DFT results

crystal	case	theory	remark	energy of the segregated solute minus that of the solute on a substitutional site in bulk Ru [eV]
In at the symmetric [1-100] tilt grain boundary with (11-21) boundary plane in hcp Ru	Ru-site substitution at the site of greatest compression, GB area per solute 0.84 nm²	r2SCAN meta-GGA	this method missed its lab check	-0.20